Task: estimate the optB88-vdW result for Pt$_2$ZrS$_2$Se$_4$ (Cm, #8).
Answer: hole effective mass (harmonic mean over directions) 1.294 m0

Task: estimate the r2SCAN+SOC result for Ga$_6$PAs$_5$ (C2, #5).
Answer: hole effective mass (harmonic mean over directions) 0.125 m0

Q: What does TPSS give for CsRbK2Pt2Te4 (C2) (remark: doubtful)?
A: The hole effective mass (harmonic mean over directions) is 0.900 m0.

Q: What does r2SCAN meta-GGA give for AlScGa$_2$In$_4$O$_{12}$ (P1, #1)?
A: The hole effective mass (harmonic mean over directions) is 2.157 m0 and the formation energy referenced to the P1 phases of In$_2$GaAlO$_6$ and In$_2$GaScO$_6$ is -1.824 meV per atom.

Q: What does GGA-PBEsol give for Pb2ZrSnO6 (R3)?
A: The hole effective mass (harmonic mean over directions) is 1.089 m0, the isotropic shear modulus μ (Hill approximation) is 64.36 GPa, the isotropic Young's modulus in the Voigt–Reuss–Hill (VRH) scheme is 165.1 GPa, the highest Gamma-point phonon wavenumber of the calculated cell is 752.5 cm^-1, the formation energy referenced to the R3c phases of PbSnO$_3$ and PbZrO$_3$ is -17.71 meV per atom and the Hill-averaged Poisson ratio is 0.283.

Task: estimate the r2SCAN-L result for barium calcium fluoride (Ba$_2$CaF$_6$) (Immm, #71) (remark: doubtful).
Answer: hole effective mass (harmonic mean over directions) 4.872 m0

Task: estimate the MS-PBEl result for a sheet of ZrPtSSe3 (Cm) (1 layer) (remark: doubtful).
Answer: hole effective mass (harmonic mean over directions) 0.488 m0

Task: estimate the mTASK result for γ-magnesium orthogermanate.
Answer: hole effective mass (harmonic mean over directions) 1.028 m0

Task: estimate the r2SCAN meta-GGA result for BeSeO (P2$_1$3, #198).
Answer: hole effective mass (harmonic mean over directions) 0.794 m0

Q: What does DFT-LDA give for Li$_2$HOCl (P4mm, #99)?
A: The hole effective mass (harmonic mean over directions) is 1.217 m0, the isotropic shear modulus μ (Hill approximation) is 19.97 GPa, the isotropic Young's modulus in the Voigt–Reuss–Hill (VRH) scheme is 51.52 GPa, the elastic constant C$_{11}$ is 75.83 GPa and the elastic constant C$_{12}$ is 59.06 GPa.

Task: estimate the r2SCAN+D3(BJ) result for an ultrathin sheet of ZrSSe (Pmn2$_1$, #31) (1-layer-thick film).
Answer: hole effective mass (harmonic mean over directions) 0.235 m0

Q: What does HLE17 give for Ac$_4$O$_4$Br$_3$Cl (I4mm, #107) (remark: doubtful)?
A: The hole effective mass (harmonic mean over directions) is 1.085 m0.

Task: estimate the r2SCAN meta-GGA result for MgHfO$_3$ (magnesium hafnate) (R$\bar{3}$, #148) (remark: doubtful).
Answer: hole effective mass (harmonic mean over directions) 2.145 m0

Task: estimate the mBJ result for Al$_2$BaS$_2$Se$_2$ (Cccm, #66).
Answer: hole effective mass (harmonic mean over directions) 0.954 m0

Q: What does GGA-PBEsol give for SnMgKCsS$_4$ (I222, #23)?
A: The hole effective mass (harmonic mean over directions) is 0.747 m0, the isotropic shear modulus μ (Hill approximation) is 12.76 GPa, the isotropic Young's modulus in the Voigt–Reuss–Hill (VRH) scheme is 32.65 GPa, the highest Gamma-point phonon wavenumber of the calculated cell is 358.9 cm^-1, the formation energy referenced to the I$\bar{4}$2m phases of Cs$_2$MgSnS$_4$ and K$_2$MgSnS$_4$ is 11.19 meV per atom and the Hill-averaged Poisson ratio is 0.279.

Q: What does LDA+U give for an ultrathin sheet of tantalum chromium oxide (Ta$_2$Cr$_2$O$_{11}$) (R$\bar{3}$m, #166) (number of layers: 2) (remark: doubtful)?
A: The hole effective mass (harmonic mean over directions) is 1.429 m0.

Q: What does r2SCAN meta-GGA give for Lu3In3Te5Se (Cm)?
A: The hole effective mass (harmonic mean over directions) is 0.247 m0 and the formation energy referenced to the R3m phases of LuInSe$_2$ and LuInTe$_2$ is 1.208 meV per atom.

Q: What does GGA-PBEsol give for lithium copper silver chloride (LiCu$_2$AgCl$_4$) (I$\bar{4}$, #82)?
A: The hole effective mass (harmonic mean over directions) is 1.730 m0, the median energy of optical transitions is 7.597 eV and the formation energy referenced to the I$\bar{4}$2m phases of LiAg$_3$Cl$_4$ and LiCu$_3$Cl$_4$ is 2.572 meV per atom.

Q: What does GFN1-xTB (tight binding) give for B$_4$P$_3$As (I$\bar{4}$2m, #121)?
A: The hole effective mass (harmonic mean over directions) is 0.227 m0.

Task: estimate the r2SCAN meta-GGA result for aluminum indium gallium phosphide (Al$_3$InGa$_6$P$_{10}$) (P1, #1).
Answer: hole effective mass (harmonic mean over directions) 0.268 m0 and formation energy referenced to the Imm2 phases of In$_2$Ga$_3$P$_5$ and Al$_2$Ga$_3$P$_5$ 0.633 meV per atom

Q: What does DFT-LDA give for indium gallium aluminum phosphide (InGa$_2$Al$_3$P$_6$) (C2, #5)?
A: The hole effective mass (harmonic mean over directions) is 0.257 m0.

Task: estimate the GGA-PBEsol result for Ag$_2$ZnSiS$_4$ (Fmm2, #42) (remark: doubtful).
Answer: hole effective mass (harmonic mean over directions) 1.005 m0

Task: estimate the r2SCAN+D4 result for Mg$_4$Be$_2$TeSe$_2$S$_3$ (Cm, #8).
Answer: hole effective mass (harmonic mean over directions) 0.540 m0 and formation energy referenced to the Cm phases of BeMg$_2$Te$_2$Se and BeMg$_2$SeS$_2$ 58.20 meV per atom

Task: estimate the LAK result for Pb$_4$AsI$_5$ (C2/m, #12).
Answer: hole effective mass (harmonic mean over directions) 0.276 m0

Q: What does r2SCAN+D3(BJ) give for an ultrathin sheet of In$_4$Se$_3$S (Pm, #6) (number of layers: 2)?
A: The hole effective mass (harmonic mean over directions) is 4.496 m0.

Q: What does DFT-LDA give for Li$_2$TeF$_6$ (P312, #149)?
A: The hole effective mass (harmonic mean over directions) is 1.836 m0.

Q: What does BEEF-vdW give for cesium titanium telluride (CsTiTe$_2$) (C2/c, #15) (remark: doubtful)?
A: The hole effective mass (harmonic mean over directions) is 3.995 m0.

Task: estimate the DFT-LDA result for NaMnCl3 (R-3) (remark: doubtful).
Answer: hole effective mass (harmonic mean over directions) 3.853 m0

Q: What does r2SCAN meta-GGA give for AlGa$_2$PAs$_2$ (Imm2, #44)?
A: The hole effective mass (harmonic mean over directions) is 0.218 m0.

Q: What does LAK give for Mg2CdHg5S8 (I-42m)?
A: The hole effective mass (harmonic mean over directions) is 0.333 m0.

Q: What does r2SCAN+rVV10 give for cesium rubidium sodium arsenide (CsRb$_2$Na$_{15}$As$_6$) (P31m, #157) (remark: doubtful: the gap is so narrow that the bands may be inverted)?
A: The hole effective mass (harmonic mean over directions) is 0.898 m0.

Task: estimate the r2SCAN meta-GGA result for PbMg$_2$Se$_2$Te (Cmc2$_1$, #36).
Answer: hole effective mass (harmonic mean over directions) 1.314 m0, isotropic shear modulus μ (Hill approximation) 9.36 GPa, isotropic Young's modulus in the Voigt–Reuss–Hill (VRH) scheme 25.97 GPa, Hill-averaged Poisson ratio 0.387, polycrystalline longitudinal elastic wave velocity v$_l$ 3.283 km s⁻¹ and v$_t$ (polycrystal) 1.408 km s⁻¹